Computed values

r2SCAN meta-GGA run on zinc-blende CdTe (F-43m), As on Te's site, charge -1, atom: Te with 4 Cd at 2.82 to 2.89 Å, 4.6 Å from the defect finished: Te Bader charge q (ground state) = -0.60 e, Te Bader charge variation ΔQ with respect to the perfect lattice = 0.00 e
r2SCAN meta-GGA run on β-Ga₂O₃, Te_O center, charge +2, on the O site with 3 Ga at 1.84 to 1.94 Å, atom: Te with 1 O at 2.04 Å and 4 Ga at 2.53 to 3.11 Å, part of the defect finished: Te Bader charge q (ground state) = 0.25 e